DFT results

crystal & symmetry & system & method & result & measured \\
\hline
hexagonal Cl₅Sb & P6₃/mmc, #194 & - & r2SCAN meta-GGA & ε_inf 2.86 & - \\
tetragonal Bi₂O₆RbSr & P4/mmm, #123 & - & r2SCAN meta-GGA & calculated E_gap 0.00 eV & Sr0.5Rb0.5BiO3 (alloy): band gap 0 eV (a metal, no gap) \\
orthorhombic Li₂MgO₃Pd & Pmmn, #59 & temperature: 300 & Boltzmann equation in r²SCAN & average lattice thermal conductivity at 300 K from the Boltzmann transport equation with r2SCAN 14.14 W m-1 K-1; smallest principal value of the lattice thermal conductivity tensor at 300 K calculated with the r²SCAN functional 5.99 W m-1 K-1; maximum-to-minimum directional phonon thermal conductivity ratio at 300 K from the r²SCAN functional 4.6; mode-averaged phonon linewidth normalized by frequency at 300 K with the r2SCAN meta-GGA 1.7 %; off-diagonal share of the lattice thermal conductivity at 300 K from r2SCAN Boltzmann transport 3 % & - \\
hexagonal CFO₃PbRb & P6̄m2, #187 & wavelength: 1064 & at 1064 nm, r²SCAN carried to HSE06's gap by Miller's rule & effective nonlinear coefficient d_eff at 1064 nm in the optimum phase-matching direction 5.42 pm/V; nonlinear optical figure of merit d²/n³ for phase matching at 1064 nm 5.513 pm²/V²; powder SHG coefficient at 1064 nm 4.52 pm/V; max. d_SHG (all polarizations parallel, λ = 1064 nm) 6.55 pm/V & - \\
GdRh3B2 & P6/mmm & - & PBEsol, quasi-harmonic to first order & direction-averaged linear CTE at 300 K from PBEsol 9.6 ×10⁻⁶ K⁻¹; average linear thermal expansion coefficient from 300 to 1000 K calculated with PBEsol 10.6 ×10⁻⁶ K⁻¹; PBEsol Grüneisen parameter γ at 300 K 2.28; α_V B_T (300 K, PBEsol) 6.36 MPa/K & - \\
CsZrF5 & P4/m & - & r²SCAN+rVV10 & crystal density 3.71 g/cm^3; cohesive energy of the solid 5.39 eV atom⁻¹ & - \\
orthorhombic MgO₅Si₂ & Ccc2, #37 & - & r2SCAN meta-GGA & formation energy from the elements -3.00 eV atom⁻¹ & - \\
NbSBr3 & P63/m & - & r²SCAN+D4 & crystal density 3.33 g/cm^3; signed distance to the hull of all other phases (positive above) 162 meV per atom & - \\
Pt2BiSb & P-6m2 & - & a learned potential, harmonic, on a structure that the potential relaxed and DFT didn't & lowest Γ-point optical phonon frequency from a machine-learned potential (negative if imaginary) 63 1/cm; ω_max(Γ) (MLIP, no LO-TO splitting) 182 1/cm; minimum phonon frequency over cell-doubling q-points with a machine-learned interatomic potential (negative values denote imaginary frequencies) 27 1/cm; most negative phonon frequency (MLIP, 0 if no imaginary modes) 0 1/cm; phonon ω_max (MLIP) 193 1/cm; average vibrational frequency calculated with a machine-learned force field 99 1/cm & - \\
tetragonal Cd₂Si₂Sr & I4/mmm, #139 & - & isotropic Eliashberg theory in r²SCAN & T_c (isotropic Migdal–Eliashberg) 0.1 K & - \\
orthorhombic Au₄BaCd₂ & Pnnm, #58 & - & PBEsol, Reuss's bound at 300 K & bulk modulus in the Reuss approximation at 300 K calculated with the PBEsol functional 78.2 GPa & - \\
orthorhombic AlCY & Cmcm, #63 & - & r²SCAN+rVV10 & crystal density 4.35 g/cm^3; cohesive energy of the solid 5.79 eV atom⁻¹; density of states at the Fermi level 0.123 per eV per atom & - \\